Calculated properties

amorphous As–Sb–Te–Se (17 at.% As, 24 at.% Sb, 8 at.% Te and 51 at.% Se)
functional: r2SCAN+rVV10
remark: a learned potential made the glass; its conductivities tend to be high
Cahill-Pohl minimum thermal conductivity at 300 K: 0.26 W/(m K)
Cahill-Pohl minimum thermal conductivity at high temperature: 0.26 W/(m K)
longitudinal speed of sound: 2.23 km/s
transverse speed of sound: 1.16 km/s

amorphous As–Te (41 at.% As and 59 at.% Te)
functional: r2SCAN+rVV10
remark: a learned potential made the glass; its conductivities tend to be high
Cahill-Pohl minimum thermal conductivity at 300 K: 0.25 W/(m K)
Cahill-Pohl minimum thermal conductivity at high temperature: 0.25 W/(m K)
longitudinal speed of sound: 2.22 km/s
transverse speed of sound: 1.19 km/s

amorphous Si0.7B0.25Zr0.05Ox
functional: r2SCAN+rVV10
remark: a learned potential made the glass
Cahill-Pohl minimum thermal conductivity at 300 K: 0.94 W/(m K)
Cahill-Pohl minimum thermal conductivity at high temperature: 1.0 W/(m K)
longitudinal speed of sound: 5.11 km/s
transverse speed of sound: 3.04 km/s

amorphous Sn0.63Ga0.22Zn0.15Ox
functional: r2SCAN+rVV10
remark: a learned potential made the glass
Cahill-Pohl minimum thermal conductivity at 300 K: 0.98 W/(m K)
Cahill-Pohl minimum thermal conductivity at high temperature: 1.1 W/(m K)
longitudinal speed of sound: 5.27 km/s
transverse speed of sound: 2.71 km/s

amorphous HfSiTiZrOx (Hf:Si:Ti:Zr = 54:24:11:11)
functional: r2SCAN+rVV10
remark: a learned potential made the glass
Cahill-Pohl minimum thermal conductivity at 300 K: 0.96 W/(m K)
Cahill-Pohl minimum thermal conductivity at high temperature: 1.1 W/(m K)
longitudinal speed of sound: 5.08 km/s
transverse speed of sound: 2.64 km/s

amorphous Al75Hf10Zr10La5 oxide
functional: r2SCAN+rVV10
remark: a learned potential made the glass
Cahill-Pohl minimum thermal conductivity at 300 K: 1.2 W/(m K)
Cahill-Pohl minimum thermal conductivity at high temperature: 1.5 W/(m K)
longitudinal speed of sound: 6.59 km/s
transverse speed of sound: 3.51 km/s

amorphous In–Se (19 at.% In and 81 at.% Se)
functional: r2SCAN+rVV10
remark: a learned potential made the glass; its conductivities tend to be high
Cahill-Pohl minimum thermal conductivity at 300 K: 0.29 W/(m K)
Cahill-Pohl minimum thermal conductivity at high temperature: 0.29 W/(m K)
longitudinal speed of sound: 2.38 km/s
transverse speed of sound: 1.31 km/s

amorphous Ge–As–Se–S (46 at.% Ge, 11 at.% As, 31 at.% Se and 12 at.% S)
functional: r2SCAN+rVV10
remark: a learned potential made the glass; its conductivities tend to be high
Cahill-Pohl minimum thermal conductivity at 300 K: 0.41 W/(m K)
Cahill-Pohl minimum thermal conductivity at high temperature: 0.42 W/(m K)
longitudinal speed of sound: 3.06 km/s
transverse speed of sound: 1.73 km/s

amorphous lanthanum-scandium-oxygen (20 at.% La, 20 at.% Sc and 60 at.% O)
functional: r2SCAN+rVV10
remark: a learned potential made the glass
Cahill-Pohl minimum thermal conductivity at 300 K: 0.85 W/(m K)
Cahill-Pohl minimum thermal conductivity at high temperature: 0.94 W/(m K)
longitudinal speed of sound: 5.05 km/s
transverse speed of sound: 2.52 km/s

amorphous Zr50Hf30La20 oxynitride with 15% N
functional: r2SCAN+rVV10
remark: a learned potential made the glass
Cahill-Pohl minimum thermal conductivity at 300 K: 0.93 W/(m K)
Cahill-Pohl minimum thermal conductivity at high temperature: 1.0 W/(m K)
longitudinal speed of sound: 5.21 km/s
transverse speed of sound: 2.69 km/s

amorphous SiBH (atomic ratio Si:B:H = 48:29:23, density 2.258 g/cm³)
functional: r2SCAN+rVV10
remark: a learned potential made the glass
Cahill-Pohl minimum thermal conductivity at 300 K: 1.4 W/(m K)
Cahill-Pohl minimum thermal conductivity at high temperature: 1.8 W/(m K)
longitudinal speed of sound: 8.16 km/s
transverse speed of sound: 4.55 km/s

amorphous In–As–S (18 at.% In, 44 at.% As and 38 at.% S)
functional: r2SCAN+rVV10
remark: a learned potential made the glass; its conductivities tend to be high
Cahill-Pohl minimum thermal conductivity at 300 K: 0.41 W/(m K)
Cahill-Pohl minimum thermal conductivity at high temperature: 0.42 W/(m K)
longitudinal speed of sound: 3.11 km/s
transverse speed of sound: 1.69 km/s

amorphous In0.59Al0.33Si0.08Ox
functional: r2SCAN+rVV10
remark: a learned potential made the glass
Cahill-Pohl minimum thermal conductivity at 300 K: 1.0 W/(m K)
Cahill-Pohl minimum thermal conductivity at high temperature: 1.2 W/(m K)
longitudinal speed of sound: 5.56 km/s
transverse speed of sound: 2.86 km/s

amorphous As–S (23 at.% As and 77 at.% S)
functional: r2SCAN+rVV10
remark: a learned potential made the glass; its conductivities tend to be high
Cahill-Pohl minimum thermal conductivity at 300 K: 0.32 W/(m K)
Cahill-Pohl minimum thermal conductivity at high temperature: 0.32 W/(m K)
longitudinal speed of sound: 2.52 km/s
transverse speed of sound: 1.34 km/s

amorphous GaSiOx (Ga:Si = 79:21)
functional: r2SCAN+rVV10
remark: a learned potential made the glass
Cahill-Pohl minimum thermal conductivity at 300 K: 1.0 W/(m K)
Cahill-Pohl minimum thermal conductivity at high temperature: 1.2 W/(m K)
longitudinal speed of sound: 5.43 km/s
transverse speed of sound: 2.87 km/s

amorphous Zr77Y23 oxide
functional: r2SCAN+rVV10
remark: a learned potential made the glass
Cahill-Pohl minimum thermal conductivity at 300 K: 1.0 W/(m K)
Cahill-Pohl minimum thermal conductivity at high temperature: 1.2 W/(m K)
longitudinal speed of sound: 5.84 km/s
transverse speed of sound: 3.04 km/s